DFT results

r2SCAN on HSE06 geometries gives Mg on Zn's site next to interstitial O in InGaZnO4 in P2/m (Ga and Zn ordered in rows, charge +1, spin 1/2, about Cs symmetry, nucleus: Ga with 5 O at 1.86 to 2.21 Å, 3.57 Å from the atom with the most spin, mean of 2 alike) (remark: the isotropic part lacks core polarization; in a test radical the isotropic part was over 25% off the all-electron value) an A_iso(⁶⁹Ga) of -7.73 MHz and an axial hyperfine coupling constant b of ⁶⁹Ga (with A∥ = a + 2b) of 0.32 MHz. DD-PBE0 on HSE06 geometries gives As_Ga in zinc blende gallium arsenide (charge +1, spin 1/2, about Td symmetry, nucleus: Ga with 4 As at 2.44 to 2.47 Å, 2.47 Å from the atom with the most spin, mean of 12 alike) (remark: the isotropic part lacks core polarization) an A_iso(⁶⁹Ga) of -8.89 MHz and an axial hyperfine coupling constant b of ⁶⁹Ga (with A∥ = a + 2b) of 0.69 MHz.